Simulation summary

According to r2SCAN, Nb4ZnC2As [P-6m2] has a volume of 14.5 Å³ per atom. At the r2SCAN level, Co8Fe4AlSi3 [Pm-3m] (+3% biaxial strain in the (001) plane, other dimensions held) shows a net moment of 1.44 μB per atom. At the PBEsol level, MgZn2O3 [I-4m2] (biaxially strained by +1% in the (110) plane) shows an energy relative to the unstrained cell of 0.652 meV/atom and a mean in-plane stress, positive in tension of 0.931 GPa. At the PBEsol level, Mo2Co [I4/mcm] shows a density of states within about 0.2 eV of the Fermi level of 1.075 states/eV per atom. According to PBEsol+SOC, Sc2IrCo [P4/mmm] has a net moment of 0.06 μB per atom. At the HSE06 level, TaPt3 [Pm-3m] (+2% biaxial strain in the (110) plane) shows a calculated band gap of 0.00 eV. At the MACE-MPA-0 (machine-learned potential) level, Bi6In2N [Fm-3m] shows an energy of formation of 0.32 eV per atom. According to rVV10, Kr [Fm-3m] (remark: doubtful) has a hole mass (harmonic mean over directions) of 1.601 m_e. At the PET-OMAD-S+D3(BJ) (machine-learned potential) level, Hf3SnS5Se3 [P3m1] shows a lowest optical phonon at the zone centre (negative if imaginary) of 20.62 cm⁻¹. According to PBE0-1/3, Ba2PbTe3 [P-3m1] (biaxially strained by +2% in the (0001) plane) has a calculated band gap of 3.15 eV. According to BEEF-vdW, CoSn2 [I4/mcm] (remark: doubtful: it includes the strain energy of another functional's geometry) has an energy of formation of 0.00 eV per atom. According to PBEsol, Sn3Ge4S3Se4 [R3m] has a lattice constant a of 3.964 Å, a lattice constant c of 69.41 Å, a density of 5.585 g/cm³ and a mean distance to the nearest neighbour of 2.746 Å. According to OFR2, Al5N3PBi [R3m] (remark: doubtful: it includes the strain energy of another functional's geometry) has an energy of formation of -0.77 eV per atom. According to rVV10, C4H5PO4S [P-1] has a calculated band gap of 2.57 eV. According to BLYP, Ti2Te [P6_3/mmc] has a density of states within about 0.2 eV of the Fermi level of 0.944 states/eV per atom. At the r²SCAN+SOC level, In3AuAl3Ge2 [P-62m] (biaxially strained by -2.4% in the (10-10) plane) shows a density of states within about 0.2 eV of the Fermi level of 0.317 states/eV per atom. According to rev-vdW-DF2, NbPtS2Se2 [Pm] (under an applied pressure of 2 GPa) has a volume of 19.4 Å³ per atom. At the PET-OMat-S (machine-learned potential) level, La4CuIn3 [P4/mmm] shows an energy of formation of -0.42 eV per atom. At the MACE-MPA-0 (machine-learned potential) level, Sr2SiCN4 [C2/m] (-2.4% biaxial strain in the (001) plane, other dimensions held) shows an energy relative to the unstrained cell of 9.534 meV/atom and a mean in-plane stress, positive in tension of -3.531 GPa. At the PBEsol level, a nanosheet of SnS2 shows a calculated smallest direct gap of 1.812 eV. According to PBEsol, CuBGeS4 [I-4] (remark: doubtful) has a hole mass (harmonic mean over directions) of 0.481 m_e. According to HSE06, Mn3SeO8 [P2] (remark: not the ground state) has a net moment of 0.75 μB per atom. At the GLLB-SC level, GeIBr [C2/m] shows a calculated band gap of 3.25 eV. According to PBEsol, VNb6Au [Amm2] has a volume of 16.9 Å³ per atom.